formula  system  functional  ¹⁷O isotropic hyperfine coupling constant [MHz]  anisotropic part b of the ¹⁷O hyperfine interaction (A∥ = a_iso + 2b) [MHz]  ¹⁷O quadrupole coupling constant [MHz]  net spin within the atom's Voronoi cell [electrons]
low quartz (SiO2)  substitutional phosphorus on the silicon site complexed with an oxygen-site vacancy (PSi–VO), charge 0, spin 1/2, about C1 symmetry, nucleus: O with 1 P at 1.60 Å and 1 Si at 1.63 Å, 3.13 Å from the atom with the most spin  PBEsol on HSE06 geometries  5.69  -3.25  -6.98  0.018